Computed values

## AgCu<sub>9</sub> (0 1 0) surface (C2/m, #12), 3.6 Å film
GGA-PBEsol results
electronic density of states near the Fermi level (within about 0.2 eV): 0.423 states/eV per atom

## HfZr<sub>2</sub>N (Cmc2<sub>1</sub>, #36)
GGA-PBEsol results
electronic density of states near the Fermi level (within about 0.2 eV): 0.665 states/eV per atom
Hill shear modulus: 74.92 GPa
Hill-averaged Young's modulus: 191.1 GPa
VRH Poisson's ratio: 0.276
speed of sound (longitudinal, polycrystalline): 5.191 km/s
v<sub>t</sub> (polycrystal): 2.890 km/s

## La<sub>3</sub>BiSe<sub>2</sub> (10-10) surface (P-3m1, #164), 15.2 Å film
HSE06 hybrid DFT results
electronic density of states near the Fermi level (within about 0.2 eV): 0.407 states/eV per atom

## RhPt<sub>3</sub> (11-20) surface (R-3m, #166), 5.5 Å film
vdW-DF-cx results
electronic density of states near the Fermi level (within about 0.2 eV): 1.907 states/eV per atom

## TiWP<sub>2</sub> (10-10) surface (P-3m1, #164), 11.0 Å film
r2SCAN+SOC results
electronic density of states near the Fermi level (within about 0.2 eV): 0.721 states/eV per atom

## Ta3NbMn2, (110) film, about 9 Å thick ({110} on the underlying cubic axes), with Co for the outermost Mn
GGA-PBEsol results
electronic density of states near the Fermi level (within about 0.2 eV): 0.941 states/eV per atom

## TaPd2Au6 (C2/m)
GGA-PBEsol results
remark: doubtful
electronic density of states near the Fermi level (within about 0.2 eV): 0.473 states/eV per atom

## Sc4STe5 (C2/m)
MS-B86bl results
electronic density of states near the Fermi level (within about 0.2 eV): 0.172 states/eV per atom

## MnCr<sub>2</sub>TaO<sub>8</sub>, (010)-oriented film, about 10 Å thick (on the ordered crystal's own axes), with S for the outermost O
r2SCAN meta-GGA results
remark: doubtful: the cells may differ in a second way, such as a distortion that only some of them made, so their differences needn't come from the stated change
electronic density of states near the Fermi level (within about 0.2 eV): 0.284 states/eV per atom
electron spin polarization in an energy window around E<sub>F</sub>: 97.10 %
maximum site-projected spin moment: 3.873 Bohr magnetons

## BaAg (0 1 0) surface (Pnma, #62), 9.7 Å film
GGA-PBEsol results
electronic density of states near the Fermi level (within about 0.2 eV): 0.727 states/eV per atom

## FeB<sub>2</sub> (iron diboride) (P6<sub>3</sub>/mmc, #194), (10-10) slab, 7.2 Å film
r2SCAN meta-GGA results
electronic density of states near the Fermi level (within about 0.2 eV): 0.293 states/eV per atom
electron spin polarization in an energy window around E<sub>F</sub>: 23.56 %
maximum site-projected spin moment: 2.017 Bohr magnetons

## TiGe<sub>2</sub> (titanium digermanide), (0001)-oriented film, about 11 Å thick
r2SCAN meta-GGA results
electronic density of states near the Fermi level (within about 0.2 eV): 0.537 states/eV per atom

## rutile-type palladium(II) fluoride (0 0 1) surface (P4<sub>2</sub>/mnm, #136), 6.9 Å film
r2SCAN meta-GGA results
electronic density of states near the Fermi level (within about 0.2 eV): 0.781 states/eV per atom

## YRu2CP (Cmcm)
SOGGA results
electronic density of states near the Fermi level (within about 0.2 eV): 0.329 states/eV per atom

## ordered In<sub>0.5</sub>Ga<sub>0.5</sub>Bi (C2/m, #12)
mBEEF results
electronic density of states near the Fermi level (within about 0.2 eV): 0.443 states/eV per atom

## LaIrAuGa<sub>2</sub> (1 0 0) surface (P4/nmm, #129), 8.6 Å film
vdW-DF-C09 results
electronic density of states near the Fermi level (within about 0.2 eV): 0.564 states/eV per atom

## Hf<sub>2</sub>TaSe<sub>6</sub> (C2/m, #12), freestanding sheet, 1 layer
rVV10 results
electronic density of states near the Fermi level (within about 0.2 eV): 0.340 states/eV per atom

## CaAuAgIn (F-43m), (110) surface, 9.8 Å film
optB88-vdW results
remark: doubtful
electronic density of states near the Fermi level (within about 0.2 eV): 0.525 states/eV per atom

## YRe<sub>4</sub>Si<sub>2</sub> (0 0 1) surface (P4<sub>2</sub>/mnm, #136), 8.2 Å film
HSE12s results
electronic density of states near the Fermi level (within about 0.2 eV): 0.455 states/eV per atom

## YScPt<sub>2</sub> (1 1 0) surface (Fm-3m, #225), 9.5 Å film
r2SCAN+SOC results
electronic density of states near the Fermi level (within about 0.2 eV): 0.550 states/eV per atom

## TiNiCu<sub>2</sub> (0 1 0) surface (P2<sub>1</sub>/m, #11), 5.6 Å film
GGA-PBEsol results
electronic density of states near the Fermi level (within about 0.2 eV): 0.861 states/eV per atom

## Y<sub>3</sub>ScAl<sub>4</sub> (1 1 0) surface (P4/mmm, #123), 9.9 Å film
AM05 results
electronic density of states near the Fermi level (within about 0.2 eV): 0.613 states/eV per atom

## Pd7SnP2 (Fmmm), (110) surface, 4.0 Å film
r2SCAN meta-GGA results
remark: doubtful
electronic density of states near the Fermi level (within about 0.2 eV): 0.442 states/eV per atom

## Ti<sub>4</sub>VN<sub>4</sub> (0 0 1) surface (I4/m, #87), 8.4 Å film
GGA-PBEsol results
electronic density of states near the Fermi level (within about 0.2 eV): 0.491 states/eV per atom

## ZrInSn (0 0 1) surface (Cmcm, #63), 6.2 Å film
HSEsol results
electronic density of states near the Fermi level (within about 0.2 eV): 0.561 states/eV per atom

## Pt<sub>2</sub>PdIn<sub>4</sub> (10-11) surface (R-3m, #166), 3.6 Å film
HSE06 hybrid DFT results
remark: doubtful: the k-mesh, or the interpolation on it, may be too coarse
electronic density of states near the Fermi level (within about 0.2 eV): 0.377 states/eV per atom

## L21 GdAu<sub>2</sub>In
HSE06 hybrid DFT results
electronic density of states near the Fermi level (within about 0.2 eV): 0.332 states/eV per atom
electron spin polarization in an energy window around E<sub>F</sub>: -21.63 %
maximum site-projected spin moment: 7.110 Bohr magnetons

## LaPdZn<sub>2</sub>Si (Imm2, #44)
r2SCAN+SOC results
electronic density of states near the Fermi level (within about 0.2 eV): 0.470 states/eV per atom

## Sc<sub>2</sub>N (R-3m, #166)
HSE06 hybrid DFT results
electronic density of states near the Fermi level (within about 0.2 eV): 0.575 states/eV per atom

## tetragonal yttrium dicarbide (0 0 1) surface (I4/mmm, #139), 12.3 Å film
GGA-PBEsol results
electronic density of states near the Fermi level (within about 0.2 eV): 0.283 states/eV per atom

## Sr<sub>2</sub>Rh, (111)-oriented film, about 8 Å thick
r2SCAN meta-GGA results
electronic density of states near the Fermi level (within about 0.2 eV): 1.014 states/eV per atom

## SrLa<sub>2</sub>Cu<sub>6</sub> (P6/mmm, #191)
AM05 results
electronic density of states near the Fermi level (within about 0.2 eV): 0.648 states/eV per atom